Simulation summary

Formula; Case; Theory; Remark; Result
the reaction Ru(C2H5)Cp(CO)2* → Ru(C2H4)Cp(CO)2* + H* on Ru(0001) precovered with 10.1 H per nm²; 1.59 nm² cell; harmonic transition-state theory on optB88-vdW//rev-vdW-DF2; "the same calculation in rev-vdW-DF2 missed its lab check on clean surfaces' barriers; the search may have missed a lower arrangement of the layer; may be too fast, as any rise to the separated fragments isn't counted"; "log10 of the forward rate coefficient in s⁻¹ at 200 °C 3.9; log10 of the forward rate coefficient in s⁻¹ at 300 °C 5.4; log10 of the forward rate coefficient in s⁻¹ at 400 °C 6.4; log10 of the reactive sticking coefficient at 300 °C, neglecting site blocking by the layer 0.0"
decomposition of surface-bound Al(N(CH3)2)(Me-amd) to adsorbed Al(N(CH3)2) and adsorbed N,N'-dimethylacetamidinate on the Al/Rh-terminated (110) face of RhAl; Me-amd: N,N'-dimethylacetamidinate; harmonic transition-state theory on rev-vdW-DF2; this method missed its lab check on barriers; "log10 of the forward rate coefficient in s⁻¹ at 200 °C 0.5; log10 of the forward rate coefficient in s⁻¹ at 300 °C 2.6; log10 of the forward rate coefficient in s⁻¹ at 400 °C 4.0; 300 °C reverse rate constant per site at unit coverages, log10(k/s⁻¹) 7.4"
dissociation of adsorbed COOH into adsorbed CO and OH on the Si-terminated (112) surface of tetragonal MoSi2; -; harmonic transition-state theory on optB88-vdW//rev-vdW-DF2; the same calculation in rev-vdW-DF2 missed its lab check on barriers; "log10 of the forward rate coefficient in s⁻¹ at 200 °C 7.6; log10 of the forward rate coefficient in s⁻¹ at 300 °C 8.8; log10 of the forward rate coefficient in s⁻¹ at 400 °C 9.6; 300 °C reverse rate constant per site at unit coverages, log10(k/s⁻¹) -0.7"
SiHF* -> SiH* + F* on δ-Ni2Si(100) with Ni termination, in the b < a < c setting; -; harmonic transition-state theory on r²SCAN+rVV10//rev-vdW-DF2; the same calculation in rev-vdW-DF2 missed its lab check on barriers; "log10 of the forward rate coefficient in s⁻¹ at 200 °C -2.8; log10 of the forward rate coefficient in s⁻¹ at 300 °C -0.1; log10 of the forward rate coefficient in s⁻¹ at 400 °C 1.8; 300 °C reverse rate constant per site at unit coverages, log10(k/s⁻¹) 5.9"
the reaction SiF3I* → SiF2I* + F* on Ni/Si-terminated NiSi(111); -; harmonic transition-state theory on RPBE//rev-vdW-DF2; "only an estimate, as no saddle converged; the reactant is unbound in this method, so this means little"; "log10 of the forward rate coefficient in s⁻¹ at 200 °C 4.0; log10 of the forward rate coefficient in s⁻¹ at 300 °C 5.3; log10 of the forward rate coefficient in s⁻¹ at 400 °C 6.3"
elementary step CHCHCHCHCC* + O* → CCHCHCHCC* + OH* on Cu(111); -; harmonic transition-state theory on rev-vdW-DF2; this method missed its lab check on barriers; "log10 of the site-normalized forward rate constant in s⁻¹ at unit coverages, 200 °C 5.5; log10 of the site-normalized forward rate constant in s⁻¹ at unit coverages, 300 °C 6.9; log10 of the site-normalized forward rate constant in s⁻¹ at unit coverages, 400 °C 7.9; 300 °C reverse rate constant per site at unit coverages, log10(k/s⁻¹) 2.8"
conversion of hexafluoroacetylacetonate and NH3 to hexafluoroacetylacetone (enol) and NH2 on rhodium (111) (all species adsorbed); Hhfac: hexafluoroacetylacetone (enol), hfac: hexafluoroacetylacetonate; harmonic transition-state theory on r²SCAN+rVV10//rev-vdW-DF2; "the same calculation in rev-vdW-DF2 missed its lab check on barriers; a lower minimum lies just before the saddle; the slab's lower magnetic state isn't used"; "log10 of the site-normalized forward rate constant in s⁻¹ at unit coverages, 200 °C 3.6; log10 of the site-normalized forward rate constant in s⁻¹ at unit coverages, 300 °C 5.1; log10 of the site-normalized forward rate constant in s⁻¹ at unit coverages, 400 °C 6.2"
dissociation of adsorbed HCl into adsorbed Cl and H on Mo(110) with 8.0 preadsorbed N atoms per nm²; 1.12 nm² surface supercell; harmonic transition-state theory on r²SCAN+rVV10//rev-vdW-DF2; "the same calculation in rev-vdW-DF2 missed its lab check on clean surfaces' barriers; an adsorbed state may be short-lived"; "log10 of the forward rate coefficient in s⁻¹ at 200 °C 7.0; log10 of the forward rate coefficient in s⁻¹ at 300 °C 7.9; log10 of the forward rate coefficient in s⁻¹ at 400 °C 8.5"
Ti(NH)Br3* dissociation to TiNBr3* + H* on the TiN(100) surface exposing both N and Ti; -; harmonic transition-state theory on r²SCAN+rVV10//rev-vdW-DF2; the same calculation in rev-vdW-DF2 missed its lab check on barriers; "log10 of the forward rate coefficient in s⁻¹ at 200 °C -3.1; log10 of the forward rate coefficient in s⁻¹ at 300 °C -0.4; log10 of the forward rate coefficient in s⁻¹ at 400 °C 1.6; 300 °C reverse rate constant per site at unit coverages, log10(k/s⁻¹) 6.4"
CH3Br(a) → CH3(a) + Br(a) on the Si-terminated (10-12) face of TaSi2; -; harmonic transition-state theory on r²SCAN+rVV10//rev-vdW-DF2; the same calculation in rev-vdW-DF2 missed its lab check on barriers; "log10 of the forward rate coefficient in s⁻¹ at 200 °C 3.3; log10 of the forward rate coefficient in s⁻¹ at 300 °C 5.0; log10 of the forward rate coefficient in s⁻¹ at 400 °C 6.2; 300 °C reverse rate constant per site at unit coverages, log10(k/s⁻¹) -12.0; log10 of the reactive sticking probability at 300 °C -6.4"
the reaction Al(C2H5)I* → Al(C2H5)* + I* on Al-terminated Al3Ti(110); -; harmonic transition-state theory on RPBE//rev-vdW-DF2; -; "log10 of the forward rate coefficient in s⁻¹ at 200 °C 11.9; log10 of the forward rate coefficient in s⁻¹ at 300 °C 12.0; log10 of the forward rate coefficient in s⁻¹ at 400 °C 12.0; 300 °C reverse rate constant per site at unit coverages, log10(k/s⁻¹) 11.9"
bond scission of adsorbed CH3CH2CO that gives CH3CHCO* and H* on cobalt (0001); -; harmonic transition-state theory on RPBE//rev-vdW-DF2; -; "log10 of the forward rate coefficient in s⁻¹ at 200 °C 5.8; log10 of the forward rate coefficient in s⁻¹ at 300 °C 7.0; log10 of the forward rate coefficient in s⁻¹ at 400 °C 7.9; 300 °C reverse rate constant per site at unit coverages, log10(k/s⁻¹) 8.5"
the reaction CCN* → CN* + C* on Ir(211); -; harmonic transition-state theory on r²SCAN+rVV10//rev-vdW-DF2; the same calculation in rev-vdW-DF2 missed its lab check on barriers; "log10 of the forward rate coefficient in s⁻¹ at 200 °C 3.6; log10 of the forward rate coefficient in s⁻¹ at 300 °C 5.2; log10 of the forward rate coefficient in s⁻¹ at 400 °C 6.4; 300 °C reverse rate constant per site at unit coverages, log10(k/s⁻¹) -1.3"
decomposition of surface-bound N2H4 to 2 surface-bound NH2 fragments on hafnium/nitrogen-terminated HfN(100); -; harmonic transition-state theory on r²SCAN+rVV10//rev-vdW-DF2; "the same calculation in rev-vdW-DF2 missed its lab check on barriers; the program warned about an electronic state"; "log10 of the forward rate coefficient in s⁻¹ at 200 °C 11.2; log10 of the forward rate coefficient in s⁻¹ at 300 °C 11.6; log10 of the forward rate coefficient in s⁻¹ at 400 °C 11.9; 300 °C reverse rate constant per site at unit coverages, log10(k/s⁻¹) -16.8; log10 of the reactive sticking probability at 300 °C 0.0"
bond scission of adsorbed NH2NH that gives NHNH* and H* on tungsten (110); -; harmonic transition-state theory on r²SCAN+rVV10//rev-vdW-DF2; the same calculation in rev-vdW-DF2 missed its lab check on barriers; "log10 of the forward rate coefficient in s⁻¹ at 200 °C 4.2; log10 of the forward rate coefficient in s⁻¹ at 300 °C 5.9; log10 of the forward rate coefficient in s⁻¹ at 400 °C 7.1; 300 °C reverse rate constant per site at unit coverages, log10(k/s⁻¹) -4.3"
the reaction Al(CH3CH(CH2)CH3)Br* → AlBr* + CH3CH(CH2)CH3* on Al-terminated Al3Ta(110); -; harmonic transition-state theory on optB88-vdW//rev-vdW-DF2; the same calculation in rev-vdW-DF2 missed its lab check on barriers; "log10 of the forward rate coefficient in s⁻¹ at 200 °C 0.6; log10 of the forward rate coefficient in s⁻¹ at 300 °C 2.7; log10 of the forward rate coefficient in s⁻¹ at 400 °C 4.2"
the reaction Ru(tmm)(CO)* → Ru(CO)* + tmm* on Al-terminated RuAl(100); tmm: trimethylenemethane; harmonic transition-state theory on r²SCAN+rVV10//rev-vdW-DF2; "the same calculation in rev-vdW-DF2 missed its lab check on barriers; DFT didn't follow the whole path; an earlier saddle may be higher"; "log10 of the forward rate coefficient in s⁻¹ at 200 °C -0.2; log10 of the forward rate coefficient in s⁻¹ at 300 °C 1.9; log10 of the forward rate coefficient in s⁻¹ at 400 °C 3.4; 300 °C reverse rate constant per site at unit coverages, log10(k/s⁻¹) 5.7"
reaction ScCl3* + H* → ScCl2* + HCl* on Al/Sc-terminated Al3Sc(111) precovered with 10.3 H per nm²; 1.16 nm² surface supercell; harmonic transition-state theory on rev-vdW-DF2; "this method missed its lab check on clean surfaces' barriers; the barrier may be far too high, as the path may not begin at the reactant's lowest pose; the layer rearranges into a higher form than its reference, and a lower one may exist; the saddle is mainly another motion than the bond's breaking; may be too fast, as any rise to the separated fragments isn't counted"; "log10 of the site-normalized forward rate constant in s⁻¹ at unit coverages, 200 °C -12.3; log10 of the site-normalized forward rate constant in s⁻¹ at unit coverages, 300 °C -7.5; log10 of the site-normalized forward rate constant in s⁻¹ at unit coverages, 400 °C -4.1"
SiH3Cl(a) → SiH3(a) + Cl(a) on the Si-terminated (111) face of NiSi2; -; harmonic transition-state theory on optB88-vdW//rev-vdW-DF2; the same calculation in rev-vdW-DF2 missed its lab check on barriers; "log10 of the forward rate coefficient in s⁻¹ at 200 °C 5.2; log10 of the forward rate coefficient in s⁻¹ at 300 °C 6.3; log10 of the forward rate coefficient in s⁻¹ at 400 °C 7.0; 300 °C reverse rate constant per site at unit coverages, log10(k/s⁻¹) -1.2; log10 of the reactive sticking probability at 300 °C -5.8"
the reaction Cu(CH3CH(CH2)CH3)* + H* → Cu* + CH3CH(CH3)CH3* on Al-terminated θ-CuAl2(001); -; harmonic transition-state theory on rev-vdW-DF2; "this method missed its lab check on barriers; a lower minimum lies just before the saddle"; "log10 of the site-normalized forward rate constant in s⁻¹ at unit coverages, 200 °C 5.3; log10 of the site-normalized forward rate constant in s⁻¹ at unit coverages, 300 °C 6.6; log10 of the site-normalized forward rate constant in s⁻¹ at unit coverages, 400 °C 7.5"
elementary step cyclo-CH(SiH)CHCHCHCH* → (Cp)* + SiH* on the Si termination of IrSi(011) (cell axes b < a < c); -; harmonic transition-state theory on r²SCAN+rVV10//rev-vdW-DF2; "the same calculation in rev-vdW-DF2 missed its lab check on barriers; the saddle has no imaginary mode on a rigid slab"; "log10 of the forward rate coefficient in s⁻¹ at 200 °C 8.5; log10 of the forward rate coefficient in s⁻¹ at 300 °C 9.3; log10 of the forward rate coefficient in s⁻¹ at 400 °C 9.8; 300 °C reverse rate constant per site at unit coverages, log10(k/s⁻¹) 11.8"
reaction Ta(N(CH3)2)2(NH)* → Ta(N(CH3)2)(NH)* + N(CH3)2* on N-terminated ε-TaN(10-11); -; harmonic transition-state theory on optB88-vdW//rev-vdW-DF2; the same calculation in rev-vdW-DF2 missed its lab check on barriers; "log10 of the forward rate coefficient in s⁻¹ at 200 °C 1.7; log10 of the forward rate coefficient in s⁻¹ at 300 °C 3.7; log10 of the forward rate coefficient in s⁻¹ at 400 °C 5.2; 300 °C reverse rate constant per site at unit coverages, log10(k/s⁻¹) 6.7"
C2H2* → 2 CH* on the Si-terminated TiSi(210) surface (b < c < a); -; harmonic transition-state theory on r²SCAN+rVV10//rev-vdW-DF2; the same calculation in rev-vdW-DF2 missed its lab check on barriers; "log10 of the forward rate coefficient in s⁻¹ at 200 °C -0.7; log10 of the forward rate coefficient in s⁻¹ at 300 °C 1.8; log10 of the forward rate coefficient in s⁻¹ at 400 °C 3.6; 300 °C reverse rate constant per site at unit coverages, log10(k/s⁻¹) 3.7; log10 of the reactive sticking probability at 300 °C 0.0"
reaction AlH3(N(CH3)3)* → AlH2(N(CH3)3)* + H* on Al/Ni-terminated NiAl(110) precovered with 4.3 CO per nm²; 0.94 nm² surface supercell; harmonic transition-state theory on RPBE//rev-vdW-DF2; may be too fast, as any rise to the separated fragments isn't counted; "log10 of the forward rate coefficient in s⁻¹ at 200 °C 11.9; log10 of the forward rate coefficient in s⁻¹ at 300 °C 12.0; log10 of the forward rate coefficient in s⁻¹ at 400 °C 12.2; log10 of the reactive sticking coefficient at 300 °C, neglecting site blocking by the layer 0.0"